## the reaction Mo(CH2CHCH2)Cp(CO)2* → Mo(CH2CHCH2)Cp(CO)* + CO* on Mo(110) precovered with 9.1 CO per nm², 1.75 nm² cell
r2SCAN+rVV10//rev-vdW-DF2 results
remark: the same calculation in rev-vdW-DF2 missed its lab check on clean surfaces' barriers; any barrier to entering the layer is left out
energy of the transition state relative to the gas-phase reactant: -1.97 eV

## CoCl₂(101̄4) with one added CoCl₂ unit, ligand transfer Cl* + Hhfac → hfac* + HCl, which hands hfac to the added Co atom (originally bonded to 4 Cl), lateral cell area of 1.49 nm²
rev-vdW-DF2//r2SCAN+rVV10 results
remark: not checked against measurements
adsorption energy before reaction (negative if bound): -0.87 eV
reaction energy (from the separated reactants to the separated products): -0.46 eV
reaction energy (from the separated reactants to the adsorbed products, before desorption): -0.66 eV
desorption energy of the gaseous product: 0.20 eV

## amorphous oxide with a metal composition of In:Ga:Zn = 2:3:1, Ga atom (bonded to 4 O; 3.81 Å from the defect) at interstitial H (charge +1; as a hydroxyl; nearest metals Ga at 2.4 Å, In at 2.5 Å, Ga at 2.5 Å, Ga at 2.8 Å and Ga at 3.0 Å)
LAK on r2SCAN geometries results
remark: such values missed their lab check; a learned potential made the glass; includes a lasting rearrangement of the glass
quadrupole coupling C_Q of ⁷¹Ga: -12.2 MHz

## AlN:Mg,Hf (8.33 and 8.33 cat%, respectively), layered hexagonal structure with the layers fixed flat, lattice-matched in plane to wurtzite (0001), biaxially strained by -2%, one SQS supercell (Al₄₀Mg₄Hf₄N₄₈)
r2SCAN+rVV10 results
effective coordination number of Al: 3.3
mean bond length of Al: 1.790 Å
effective coordination number of Mg: 3.7
mean bond length of Mg: 1.936 Å
effective coordination number of Hf: 4.0
mean bond length of Hf: 1.981 Å

## glassy Ga₂O₃, Ga atom (with a share of the trapped electrons; neighbours O at 1.88, 1.92 and 1.93 Å; nearest metal Ga at 2.78 Å; 1.42 Å from the defect) at an O vacancy (charge 0; the missing O was bonded to 3 Ga; nearest metals Ga at 1.4 Å, Ga at 1.7 Å, Ga at 2.5 Å, Ga at 3.3 Å and Ga at 3.4 Å)
r2SCAN results
remark: a learned potential made the glass
gain of s electrons in the atom's sphere (relative to the same atom without the defect): 0.10

## SiO2 on 4H-SiC(1-100), O atom (bonded to 2 Si at 1.60 to 1.61 Å with an angle of 148°; 4.8 Å from the defect's centre; 2.5 Å into the amorphous SiO2 from the interface) at an O vacancy (charge 0; 5.4 Å into the amorphous SiO2 from the interface) in a stack
HSE06 ΔSCF results
remark: atoms' shifts narrowly missed their lab check; one small model of the interface
core-level O 1s binding-energy shift (relative to the same atom without the defect): -0.06 eV

## Cl/Si(100) at a coverage of 13.5 atoms/nm² (starting from the clean p(2×2) buckled-dimer surface), one impact of a neutral 25 eV Ar atom, projectile launched perpendicular to the surface, aimed to miss chlorine 2.7 Å deep by 1.76 Å and silicon 7.7 Å deep by 1.50 Å, 0 K substrate, depths taken from the highest host atom, negative above it
r2SCAN molecular dynamics results
remark: one trajectory, not a mean
depth of the projectile (at 1.2 fs): -2.76 Å
depth of the projectile (at 7.1 fs): -2.11 Å
depth of the projectile (at 13 fs): -1.46 Å
depth of the projectile (at 19.1 fs): -0.81 Å
depth of the projectile (at 25.3 fs): -0.16 Å
depth of the projectile (at 31.7 fs): 0.49 Å

## wurtzite GaN (P63mc), Al on Ga's site next to Zn on Ga's site, charge 0, spin 1/2, about C1 symmetry, nucleus: N with 3 Ga at 1.95 Å and 1 Zn at 2.24 Å, with the most spin
HSE06 results
principal ¹⁴N hyperfine value (smallest in size): -5.31 MHz
principal ¹⁴N hyperfine value (middle in size): -5.33 MHz
principal ¹⁴N hyperfine value (largest in size): 78.9 MHz
core-polarization part of the isotropic ¹⁴N hyperfine coupling: -28.7 MHz

## Ti₂AlN (P6₃/mmc), Ir(Ti)
PBEsol on r2SCAN geometries results
remark: not checked against measurements
solution energy (against bulk Ir and bulk Ti): 2.56 eV

## AlAs, V(As)-Hᵢ, charge +2, C3v symmetry, local vibrational mode: the 3rd highest of 3, mostly of atoms other than the defect's H, in a phonon gap
RPBE at r2SCAN's lattice results
remark: its lab check passed, but had no case like this
harmonic wavenumber (64-site cell, one k-point): 272 cm-1

## Ge, S(Ge)-S(Ge), in the +2 charge state with D3d point symmetry, at the experimental lattice
PBEsol results
mean distance from S to 3 Ge neighbours (for the other of the defect's two S, 64-site cell, one k-point): 2.387 Å
mean distance from S to 3 Ge neighbours (for one of the defect's two S, 64-site cell, one k-point): 2.387 Å

## a single Ir adatom at a B step (with a triangular microfacet) of Os(0001)
r2SCAN+rVV10 results
distance to the nearest Os atom (at the step's foot): 2.51 Å
Bader charge (at the step's foot): -0.35 e
magnitude of its Hirshfeld spin moment (at the step's foot): 0.00 μB

## 3C-SiC (F-43m) containing 3.0×10²¹ cm⁻³ of substitutional Be_Si (6.25% of the Si sublattice), neutral dopants in a periodic supercell, lattice constants fixed at the undoped r2SCAN values, -43m site symmetry, without SOC
LAK on r2SCAN geometries results
remark: the same calculation in HSE06 missed its lab check; another form is close in energy, and other methods may prefer it
calculated change in the band gap (undoped host with as many holes in jellium): 0.163 eV
optical effective mass (undoped host with as many holes in jellium): 0.781 m_e
unscreened plasma energy (undoped host with as many holes in jellium): 3.27 eV

## CaF2(111), reaction Ca(NMe2)* + F* + Ga(NMe2)3(g) → Ca(NMe2)2* + GaF(NMe2)2(g) at a top Ca atom (originally bonded to 7 F), 1.52 nm² cell
RPBE//r2SCAN+rVV10 results
remark: not checked against measurements; a state may be metastable
reaction energy of the ligand's uptake: 1.84 eV

## a shorted capacitor of polar (Pca21) Hf0.5Zr0.5O2 (001) between Mo(110) electrodes, 8 cation planes thick, ordered alloy, bcc Mo strained to fit the film, abrupt single-domain model, polarization counted from cubic fluorite, with Zr in place of all the outermost cations at its top interface
PBEsol on r2SCAN+rVV10 geometries results
remark: not checked against measurements
difference between the polarities in the two interfaces' mean electron barrier (polarized up minus down): 0.25 eV
energy difference between the polarities (polarized up minus down): -0.03 J/m²

## beta-Si₃N₄ (P6₃/m), Ge(Si)-Mg(Si), Cs geometry, charge q = -1
HSE06 at r2SCAN's lattice results
mean distance from Mg to 4 N neighbours (for the defect's Mg): 1.941 Å

## Rh (Fm3̄m), W randomly substituted for Rh, 12.0 defects per 100 lattice sites
PBEsol results
root-mean-square displacement of the atoms from their lattice sites: 0.04 Å
largest principal strain against the perfect crystal at equal volume (in any cell, uncertain by up to 2 points): 0.1 %

## AgCl(100), reaction Ag(PMe3)* + Cl* → Ag vacancy + AgCl(PMe3)(g) at a top Ag atom (originally bonded to 4 Cl), 1.81 nm² cell
r2SCAN+rVV10 results
remark: not checked against measurements; the whole slab distorted, so it may not be the real surface
desorption energy of the etch product: 2.40 eV

## interstitial H near the interface of amorphous SiO2 on monolayer MoS2, 5.1 Å into the amorphous SiO2 from interface 2, bonded to 1 O at charge +1, bonded to 1 Si at charge -1, Fermi level at the VBM of monolayer MoS2, against H2 molecules
HISS results
remark: one site in one model; its depth differs with its charge; not checked against measurements
formation energy (charge +1): -0.22 eV
formation energy (charge -1): 3.94 eV

## zinc-blende SiC, Co(Si), charge state q = 0, spin S = 1/2, defect density 1×10²⁰ cm⁻³
r2SCAN + T-matrix and Boltzmann transport results
remark: this method missed its lab check; leaves out scattering by the defect's spin or reorientation; rough, as its spin state depends on the k-points; rough, as a distortion around the defect is nearly unstable
lattice thermal conductivity at 300 K (free paths limited by boundaries to 20 nm): 27.6 W/(m K)
lattice thermal conductivity at 300 K (free paths limited by boundaries to 100 nm): 53.8 W/(m K)
lattice thermal conductivity at 300 K (free paths limited by boundaries to 1000 nm): 72.0 W/(m K)

## gas-phase abstraction from Sn(CH₃)₄ by CH₃ to form Sn(CH₂)(CH₃)₃ and CH₄
transition-state theory with Eckart tunneling on ωB97M-V//ωB97X-D3(BJ) results
log10 of the rate constant in cm³ molecule⁻¹ s⁻¹ (100 °C, high-pressure limit): -18.4
log10 of the rate constant in cm³ molecule⁻¹ s⁻¹ (200 °C, high-pressure limit): -17.2
log10 of the rate constant in cm³ molecule⁻¹ s⁻¹ (300 °C, high-pressure limit): -16.3
log10 of the rate constant in cm³ molecule⁻¹ s⁻¹ (400 °C, high-pressure limit): -15.6

## oxygen vacancy (V_O) in amorphous indium gallium zinc oxide with In:Ga:Zn = 3:1:2, electron chemical potential at the CBM, 24 sampled sites that can bind excess electrons
DD-PBE0 results
remark: a learned potential made the glass; not checked against measurements
share of sites whose stable charge is 0: 67 %
share of sites whose stable charge is +2: 33 %

## β2 phase of the otherwise clean InAs(001)-(2×4) surface, reaction AsH3(g) + CH3* → AsH2* + CH4(g) (exchange with a surface group; the molecule's H atom bonds to the surface group's C atom, and the rest of the molecule stays on the surface) at a surface In atom at the trench's edge, neighbouring As site occupied by H, cell area 2.96 nm²
transition-state theory on HSE06-D3(BJ)//r2SCAN+rVV10 results
remark: not checked against measurements
log10 of the rate of crossing the barrier in s⁻¹ (from the gas at 1 Torr, per free site, 400 °C): -0.7
log10 of the rate of crossing the barrier in s⁻¹ (from the gas at 1 Torr, per free site, 550 °C): -0.2
log10 of the rate of crossing the barrier in s⁻¹ (from the gas at 1 Torr, per free site, 700 °C): 0.2
log10 of the rate constant of crossing the barrier in s⁻¹ (from the adsorbed state, 400 °C): 4.3
log10 of the rate constant of crossing the barrier in s⁻¹ (from the adsorbed state, 550 °C): 5.7
log10 of the rate constant of crossing the barrier in s⁻¹ (from the adsorbed state, 700 °C): 6.6

## excess Bi atom in non-crystalline WSi₂, starting positions at the largest voids, after relaxation, mean over sites
r2SCAN results
remark: a learned potential made the glass
Bader charge of Bi (at rest): 0.19 e
Bader volume of Bi (at rest): 21.8 Å³
magnetic moment of Bi (at rest): 0 μB
distance from Bi to its nearest atom (at rest): 2.69 Å

## amorphous In-Ga oxide (In:Ga = 1:2), Ga atom (bonded to 4 O; 3.97 Å from the defect) at an O vacancy (charge 0; the missing O was bonded to 2 In and 1 Ga; nearest metals Ga at 1.6 Å, In at 1.7 Å, In at 2.7 Å, In at 2.9 Å and Ga at 3.4 Å)
LAK on r2SCAN geometries results
remark: such values missed their lab check; a learned potential made the glass
quadrupole coupling C_Q of ⁷¹Ga: 13.4 MHz

## capacitor at V = 0 (film: wurtzite Al₀.₈₆Sc₀.₁₄N (0001), both electrodes: TaN (111) with Ta termination), t = 8 cation layers, ordered zigzag chains of minority cations, TaN (B1) strained to film, monodomain, abrupt interfaces, layers numbered along +P
r2SCAN+rVV10 results
remark: not checked against measurements; an electrode reconstructed
mean cation Bader charge in cation plane 7: 2.32 e
mean cation Bader charge in cation plane 8: 2.09 e

## Cu(111) with no preadsorbed species, band of the in-plane vibration of H bonded to three Cu (2 modes per cell) at the reacting site after the step EtSH → SEt* + H* (EtSH dissociates at a bond to H), lateral cell size 0.9 nm²
rev-vdW-DF2 results
remark: not checked against measurements; the product may have lower forms
infrared intensity (per cell, field normal to the surface): 0.1 km/mol

## an extra Mo atom in amorphous ZrO2, mean over cells' lowest sites
HSE06 on r2SCAN geometries results
remark: not checked against measurements; a learned potential made the glass; charge or spin leaves the guest in some cells
transition level above valence band (+3/+2): 3.87 eV

## acidic hydrolysis of Si(SiH₃)₃–Br (a cluster model for Si after halogen-based etching) at its Si–Br bond by H₃O⁺ in water, associative pathway, 4 additional explicit waters, etchant concentration 1 mol/L
PBE0-D3(BJ)/SMD//B3LYP-D4 results
remark: this method missed its lab check; in ωB97M-V/SMD it lies below a neighboring minimum, so is no barrier from that side; probably too high, as the hydronium must stay beside the bond
Gibbs energy of the second transition state relative to the separated reactants (Si-Br breaks and H transfer, 25 °C): 42.5 kJ/mol

## Ti(0001) with a terrace F density of 7.6 per nm², etch step *TiF3 + *F → TiF4(g) (the Ti is an adatom, and takes F from the terrace), lateral cell area of 1.19 nm²
rev-vdW-DF2//r2SCAN+rVV10 results
remark: not checked against measurements; a higher saddle may lie on the way; its electronic state is in doubt; r2SCAN+rVV10's magnetism here may be an artefact
activation barrier: 0.84 eV
reverse barrier (from the adsorbed products): 0.43 eV
overall barrier (largest rise from any state to a later one, desorption included): 3.86 eV

## bixbyite In2O3 (Ia-3), Pd on In's site, charge 0, spin 1/2, on the In site with 6 O at a mean 2.18 Å, about Ci symmetry, nucleus: Pd with 6 O at 2.06 to 2.27 Å, part of the defect and with the most spin
PBEsol on HSE06 geometries results
remark: transition-metal guests' couplings missed their lab check; the orbital term is left out, and may be large
axial ¹⁰⁵Pd hyperfine coupling b (A∥ = a + 2b): -32.9 MHz

## Fe_4/ML-WS₂ (ML = monolayer), before reaction with the surface
PBEsol results
remark: the same calculation in r2SCAN+rVV10 missed its lab check; the flat form isn't level
energy of the heaped or upright form less the flat-lying form: -0.97 eV